Computed values

Crystal  Space group  Case  Method  Remark  Result
Al at the Rh(111)/TiN(111) coincidence interface with N-terminated TiN  -  one solute atom per 1.00 nm², with TiN strained -0.4% and -0.4% to fit a 16:13 surface-cell match at 13.9° rotation  RPBE  the same calculation in r2SCAN missed its lab check; an idealized interface, with no sites tried inside the TiN  Rice-Wang embrittlement energy per solute atom, signed negative for embrittlers and positive for cohesion enhancers, solute ending up on the Rh fracture surface -0.04 eV
antipolar o-Hf0.5Zr0.5O2 (Pbca) containing 6.25% Al and 6.25% Ga on a cation basis plus compensating V_O on 3.12% of the O sublattice  -  zero stress, one Hf14Zr14Al2Ga2O62 special quasirandom structure (SQS)  r2SCAN meta-GGA  not checked against measurements; the polar phase is strongly distorted  energy referenced to the polar Pca21 structure 22.5 meV per formula unit
outward diffusion of H at the Si-terminated tetragonal MoSi2(112) surface  -  the most weakly bound atom of an adsorbed layer of 9.7 H atoms/nm² (8 per cell), with the others left on the surface, from its most stable site up to 2.15 Å deep to that on the surface, no tunneling  BEEF-vdW + harmonic transition-state theory on rescaled rev-vdW-DF2 geometries and vibrations  not checked against measurements  log₁₀(k/s⁻¹) at 200 °C 9.1; log₁₀(k/s⁻¹) at 300 °C 9.9; log₁₀(k/s⁻¹) at 400 °C 10.4
diamond(100)-(2×1), with one H on each dimer atom  -  band of the C-H stretch of CH bonded to three C (mixed with the motion of the slab's own bonds; 16 modes per cell), 1.0 nm² supercell  rev-vdW-DF2  -  avg. bond length (stretching bonds) 1.106 Å
electron-impact fragmentation of CClBr3 gas into the cation CClBr2⁺ and the atomic anion Br⁻  -  -  CCSD(T)//ωB97X-D3(BJ)  not checked against measurements  thermochemical threshold at 0 K 6.90 eV
Ru self-diffusion along the coincidence interface of Ru(0001) with two sheets of graphene  -  coincidence lattice of 13:16 surface meshes, azimuthal rotation 13.9°, graphene strained by -1% and -1%  RPBE+D4  the same calculation in r2SCAN missed its lab check; an idealized interface; its dispersion energy is unsure; not relaxed in its magnetic state  activation energy for diffusion along [2-1-10] (including any defect formation energy) 3.22 eV; activation energy for diffusion along [01-10] (including any defect formation energy) 3.22 eV; change in diffusion activation energy from bulk to boundary (direction of lowest activation energy) -2.49 eV
methylated amorphous SiO2 (a model of SiOCH), with 2.8 Si-CH3 and 1.4 OH per nm², carrying the product of O-H* + Ru(PhEt)(Et-chd) → O-Ru(PhEt)(Et-chd·H)*  -  reaction Ru(PhEt)(Et-chd·H)* + H2 → Ru(Et-chd·H)(H2)* + PhEt (with further changes of bonds), lateral cell area 1.45 nm², under 10 Pa of gas  transition-state theory on r²SCAN+rVV10  not checked against measurements; a structure isn't fully relaxed; one patch of a glass that a learned potential made; other bonds change too; the slab may have a lower form; with estimated vibrations  Arrhenius activation energy for product desorption into the gas phase at 250 °C 0.41 eV; base-10 logarithm of the Arrhenius A factor for release of the gaseous product from the surface, in s⁻¹, at 250 °C 16.8; common logarithm of k_des in s⁻¹ for the volatile product at 250 °C 12.8
reaction HI* → H* + I* on Al/Ni-terminated NiAl(110) precovered with 4.3 I per nm²  -  0.94 nm² surface supercell  harmonic transition-state theory on r²SCAN+rVV10//rev-vdW-DF2  the same calculation in rev-vdW-DF2 missed its lab check on clean surfaces' barriers  log10(k1/s⁻¹), forward step, T = 200 °C 12.7; log10(k1/s⁻¹), forward step, T = 300 °C 12.6; log10(k1/s⁻¹), forward step, T = 400 °C 12.5; log10(k_rev/s⁻¹) at 300 °C, per site at unit coverages 2.8
V3GeN  Cmcm  crystal structure from r2SCAN, cell edges a, c, b in order of increasing length  r2SCAN meta-GGA  a lower, magnetic state may exist  vF (Fermi-surface average) 2.93 ×10⁵ m/s
amorphous In-Ga-Zn oxide (In:Ga:Zn = 1:1:2)  -  O atom (bonded to 1 In, 1 Ga and 1 Zn at 1.82 to 2.08 Å), defect-free, quenched sample 1  HSE06 on r²SCAN geometries  such values missed their lab check; a learned potential made the glass  ¹⁷O quadrupole coupling C_Q (eQV_zz/h) 5.09 MHz
amorphous In-Ga-Zn oxide (In:Ga:Zn = 2:1:2)  -  O atom (neighbours Ga at 1.87 Å (which has 4 O), Ga at 1.88 Å (4 O), Zn at 2.16 Å (5 O); 1.51 Å from the defect) at an O vacancy (charge +2; the missing O was bonded to 2 In, 1 Ga and 1 Zn; nearest metals Zn at 1.9 Å, Ga at 2.0 Å, In at 2.4 Å, In at 2.6 Å and Ga at 3.3 Å)  r2SCAN meta-GGA  such values missed their lab check; a learned potential made the glass  ¹⁷O quadrupole coupling C_Q (eQV_zz/h) 5.49 MHz; EFG tensor asymmetry 0.61
Ir  Fm-3m  open step edge parallel to [11-2] between (111) terraces, unreconstructed, monatomic step, from vicinal (132), terrace width 5.4 Å  LDA on rescaled PBEsol geometries  such dipoles came out smaller than the few measured ones  step dipole per period along the edge (positive values lower the work function) 0.327 D
amorphous In-Ga-Zn oxide (In:Ga:Zn = 3:1:2)  -  Zn atom (neighbours O at 1.94, 2.10, 2.10, 2.11 and 2.19 Å; H at 1.89 Å; nearest metal Zn at 2.84 Å; 1.89 Å from the defect) at interstitial H (charge 0; as H on metal; nearest metals Zn at 1.7 Å, Zn at 1.9 Å, Zn at 2.7 Å, In at 3.0 Å and Zn at 3.1 Å)  LAK on r²SCAN geometries  a learned potential made the glass; the structure isn't a minimum in HSE06; this form is never the stable one in HSE06  integrated s spin density within the atom's PAW sphere -0.004 electrons; p-projected spin density integrated over the atomic PAW sphere 0.001 electrons; d-orbital spin population in the atom's PAW sphere 0.034 electrons
amorphous In-Ga-Zn oxide (In:Ga:Zn = 2:1:1)  -  O atom (bonded to 3 In; 3.93 Å from the defect) at an O vacancy holding two H (charge +2; as one H on metal and a hydroxyl; the missing O was bonded to 4 In; nearest metals In at 2.0 Å, In at 2.3 Å, In at 2.4 Å, In at 2.7 Å and In at 3.6 Å)  r2SCAN meta-GGA  such values missed their lab check; a learned potential made the glass  ¹⁷O quadrupole coupling C_Q (eQV_zz/h) -5.16 MHz; EFG tensor asymmetry 0.81
Ru(0001) with one hcp-bound O atom per four top-layer Ru atoms (2×2 periodicity)  -  C atom (bonded to 3 H and B; C-B 1.61 Å; one of 2 alike) of intact adsorbed BMe3, θ = 0.99 nm⁻²  RPBE ΔSCF on r²SCAN+rVV10 geometries  not checked against measurements  core-level C 1s binding-energy shift (relative to C bonded to 3 H and B in gaseous BMe3, after adding the adsorbate-free surface's work function) -2.27 eV
hydroxylated (-111) surface of monoclinic ZrO2, with 4.5 bridging OH groups per nm²  -  reaction MoO2Br2 → MoO2Br* + Br*, 1.33 nm² surface unit cell  optB88-vdW//r²SCAN+rVV10  r2SCAN+rVV10 missed its lab check on barriers; an approximate top, which may be no true saddle; an unconfirmed saddle  apparent activation energy relative to the separated reactants -2.32 eV
the gas-phase ion-pair formation e⁻ + Ni(EtCp)(OH) → Ni(OH)⁺ + EtCp⁻ + e⁻  -  -  B2GP-PLYP-D3(BJ)//ωB97X-D3(BJ)  not checked against measurements  thermochemical threshold at 0 K 10.13 eV
Ga dangling bond (backed by three N) with added H near the interface of SiO2 on the polar faces of GaN  -  0.7 Å from the SiO2/Ga-face GaN(0001) interface (interface 1), on the GaN side  HSE06 hybrid DFT  one site in one model; a lower structure may be missing; the passivant doesn't stay bonded at the defect; the defect moves or rebonds away from this site; its depth differs with its charge; not checked against measurements  energy cost of removing the bound H as a free atom with the Fermi energy at the valence band edge Ev of GaN 3.55 eV; H removal energy referenced to the free atom at EF = (Ec + Ev)/2 of GaN (positive if bound) 1.94 eV
*SiClOCH(CH3)2 → *SiOCH(CH3)2 + *Cl on C54-TiSi2(111) (Si-terminated)  -  -  r²SCAN+rVV10//rev-vdW-DF2  not checked against measurements  energy change of the surface reaction, each species adsorbed on its own 0.34 eV
isolated neutral Ca–Zn atom pair  -  lowest state identified, spin-unrestricted SCF  scalar-relativistic Hartree-Fock  unlike r2SCAN's  N↑ − N↓ at 2.6 Å separation 2
H interstitial in amorphous In-Ga-Zn-O (In:Ga:Zn = 2:2:1)  -  realization no. 8 of the 168-atom cell, electron chemical potential at the CBM, atomic reference ½H2  r2SCAN meta-GGA  a learned potential made the glass; the activation energy is too high, to judge by measurements  E_f + Em (lowest formation energy, long-range migration barrier), q = +1 0.18 eV
gas-phase dissociative ionization e⁻ + Rh(hfac)(C2H4)2 → Rh(C2H4)2 + hfac⁺ (rearranged) + 2 e⁻  -  hfac: hexafluoroacetylacetonato  r²SCAN-D4//ωB97X-D3(BJ)  not checked against measurements  thermochemical threshold at 0 K 14.34 eV
gas-phase reaction ZrCp(NMe2)3 + H2O → ZrCp(NMe2)2(OH) + HNMe2  -  -  PBE0-D3(BJ)  not checked against measurements  ΔH_298K for the reaction -57.3 kJ/mol; reaction entropy at 298 K and 1 bar 29 J/(mol K)
a-In-Zn-O (cation ratio In:Zn = 1:5)  -  Zn atom (bonded to 4 O; 3.06 Å from the defect) at an O vacancy holding two H (charge +2; as one H on metal and a hydroxyl; the missing O was bonded to 1 In and 3 Zn; nearest metals Zn at 1.9 Å, Zn at 2.2 Å, In at 2.3 Å, Zn at 2.8 Å and Zn at 3.1 Å)  r2SCAN meta-GGA  not checked against measurements; a learned potential made the glass; without the cell's charged background, about 0.2 eV higher per unit of positive charge; with the core hole its sign may differ  initial-state chemical shift of the Zn 1s binding energy from its mean in the defect-free film 0.25 eV; Zn 1s binding energy shift without final-state effects, relative to the same atom in the absence of the defect 0.10 eV
monoclinic HfO2  -  Al–N complex (Al_Hf–N_O), charge +3, spin 1/2, on the O site with 3 Hf at a mean 2.08 Å, about C1 symmetry, nucleus: Hf with 7 O at 2.05 to 2.29 Å, 3.21 Å from the atom with the most spin  DD-PBE0 on HSE06 geometries  -  site spin magnetisation (Voronoi-cell integration) 0.011 electrons
β-Si3N4(0001) surface with OH and NH densities of 6.0 and 6.0 nm⁻², respectively  -  reaction Mo(MeCp)(CO)2(NO) → Mo(MeCp)(CO)(NO)* + CO (Mo(MeCp)(CO)2(NO) = dicarbonyl(methylcyclopentadienyl)(nitrosyl)molybdenum), 1.50 nm² surface unit cell  rev-vdW-DF2//r²SCAN+rVV10  r2SCAN+rVV10 missed its lab check on barriers; a lower path may exist; the slab has a lower form  reaction barrier from the adsorbed state 1.60 eV; apparent activation energy relative to the separated reactants 0.96 eV
Cu2As  P4/nmm  r2SCAN-relaxed structure  DFT (PBEsol)  -  Sharvin conductance per unit area through the (001) plane 0.634 ×10¹⁵ S/m²; Sharvin conductance per unit area through the (100) plane 0.779 ×10¹⁵ S/m²; Sharvin conductance per unit area through the (110) plane 0.778 ×10¹⁵ S/m²; Sharvin conductance per unit area through the (101) plane 0.730 ×10¹⁵ S/m²; Sharvin conductance per unit area through the (111) plane 0.754 ×10¹⁵ S/m²
single interstitial Ir atom in a-Ta40W35Si25  -  seeded in the largest open-volume sites and relaxed, site-averaged  r2SCAN meta-GGA  this method missed its lab check; a learned potential made the glass; other atoms move most in some hops; the glass settled further at some sites; single hops understate the barrier to diffusion  smallest single-jump activation barrier 1.27 eV; E_sol at the TS of the minimum-barrier hop (vs. bulk Ir) 0.80 eV
the first intermediate in the aqueous cleavage of the Si-C bond of Si(OH)3-CH2SiH3 (a cluster model of SiC or SiCO) by acid hydrolysis with H3O⁺  -  1 further explicit water, etchant at 1 mol/L, dissociative path; at this point: with the bond whole  ωB97M-V/SMD//B3LYP-D4  -  Si-C Wiberg bond order (bond to the leaving group) 0.32; intrinsic atomic orbital (IAO) charge on the Si center 1.97 e; partial charge on the leaving carbon from intrinsic atomic orbital analysis -1.01 e
OH-terminated amorphous Al2O3 (7.2 OH nm⁻²)  -  C atom (bonded to 2 H and 2 C; one of 2 alike) of intact adsorbed BuNH2, θ = 0.90 nm⁻²  r²SCAN on r²SCAN+rVV10 geometries  one small patch, and a learned potential made the glass; the surface is metastable, as it has a lower form  atoms-in-molecules (AIM) charge on C in the ground state 0.02 e; Bader charge of C with the core hole (hole charge included) -1.07 e; number of electrons gained by the adsorbate on core-hole formation from Bader analysis, which overestimates the charge transfer 0.07; initial-state C 1s CLS range over like atoms (max − min) 0.22 eV
W on the Al site at the (112)[1-10] symmetric tilt grain boundary in θ-CuAl2  -  0.83 nm² per solute atom  RPBE  not checked against measurements; the fracture surfaces are metastable  Rice-Wang strengthening energy per solute atom (positive = strengthening, negative = embrittling), solute in its most stable site on either fracture surface 0.12 eV
gaseous Ru(CO)4(NH3)  -  name: amminetetracarbonylruthenium  ωB97X-D3(BJ)  -  Ru Hirshfeld charge 0.16 e; minimum Hirshfeld charge on a single CO ligand -0.12 e; maximum Hirshfeld ligand charge q_max(CO) -0.05 e; q_Hirshfeld(NH3) 0.26 e